First-principles data

ScInO3 (R-3) / r²SCANh / formation energy: -2.84 eV/atom
Ag8V7TcF48 (P-1) / r²SCAN / formation energy: -2.50 eV/atom
V2ReC (Cmcm) / r²SCAN / formation energy: -0.43 eV/atom
HoRh (Pm-3m) / r²SCAN / formation energy: -0.97 eV/atom [lab value: formation enthalpy = -174 kJ/mol (298 K, high temperature calorimetry)]
La2Pd3Cd (Pmc2_1) / r²SCAN / formation energy: -0.78 eV/atom
Ba2Cu2O3 (C2/m) / r²SCAN / formation energy: -1.83 eV/atom
BiAsO4 (I4_1/a), NSP calculation / r²SCAN / formation energy: -1.43 eV/atom [lab value: BiAsO4 (phase not stated): formation enthalpy = -795.21 kJ/mol (298.15 K)]
InSb2Se (P4/mmm) / r²SCAN+rVV10 / formation energy: -0.21 eV/atom
BaMg5Tl2 (Immm) / r²SCAN / formation energy: -0.21 eV/atom
CrPt2 (I4/mmm) / r²SCAN / formation energy: -0.41 eV/atom
Sc2AgSi2 (P4/mbm) / r²SCAN / formation energy: -0.66 eV/atom
Zr5Sn3Si (P6_3/mcm) / r²SCAN / formation energy: -0.77 eV/atom
Y17Zr6WO36 (P1) / r²SCAN / formation energy: -3.60 eV/atom
ζ-Ti4N3 / OFR2 / formation energy: -1.75 eV/atom
Sr7ZnW16O48 (Cm) / r²SCAN+U / formation energy: -2.40 eV/atom
cubic LiZnSb / r²SCAN / formation energy: -0.45 eV/atom